First-principles data

Within HSE06, Al$_3$Ga$_5$C$_6$ (Pm) (remark: doubtful: it includes the strain energy of another functional's geometry) is found to have a mixing energy relative to Al$_4$C$_3$ and Ga$_4$C$_3$ in the R$\bar{3}$m structure of 10.05 meV/atom.